amorphous SiO2 with 4.1 OH per nm², band of the symmetric C-H stretch of CH3 bonded to O (2 modes per cell) at the reacting site after the step O-H* + SiPh(OMe)3 → O-SiPh(OMe)2* + MeOH, 1.5 nm² cell by rev-vdW-DF2 (remark: such values missed their lab check in r2SCAN+rVV10; one small patch, and a learned potential made the glass; the product may have lower forms) → intensity-weighted mean harmonic frequency 2922 cm-1
amorphous ternary oxide containing indium and gallium in a mole ratio of 2 to 1, Ga atom (bonded to 4 O; 3.79 Å from the defect) at interstitial H (charge -1; as a hydroxyl; nearest metals Ga at 2.4 Å, In at 2.7 Å, In at 2.8 Å, In at 2.8 Å and In at 3.2 Å) by DFT-r2SCAN (remark: such values missed their lab check; a learned potential made the glass; it may ionize in a larger cell; metals trap two of the electrons, and in HSE06 such forms are almost never as stable as charge +1) → ⁷¹Ga NMR quadrupolar coupling parameter C_Q 18.0 MHz, EFG asymmetry parameter η 0.81
Mo(110) (clean surface), C atom (bonded to 3 F and C; C-F 1.33 to 1.38 Å, C-C 1.50 Å) of intact adsorbed hexafluoroacetylacetone (enol), coverage 0.89 per nm² by PBEsol ΔSCF on r²SCAN+rVV10 geometries (remark: not checked against measurements) → core-level C 1s binding-energy shift (relative to C bonded to 3 F and C in gaseous Hhfac, 1.34, 1.34, 1.34 and 1.52 Å from its heavy neighbours, after adding the adsorbate-free surface's work function) -2.49 eV
a-InGaZnO (In:Ga:Zn = 3:1:2), Zn atom (bonded to 4 O; 4.00 Å from the defect) at an O vacancy holding one H (charge +1; as H on metal; the missing O was bonded to 1 In, 1 Ga and 2 Zn; nearest metals Zn at 2.0 Å, Zn at 2.0 Å, In at 2.5 Å, Ga at 2.9 Å and Ga at 3.2 Å) by LAK on r²SCAN geometries (remark: such values missed their lab check; a learned potential made the glass) → ⁶⁷Zn quadrupolar coupling constant C_Q 30.5 MHz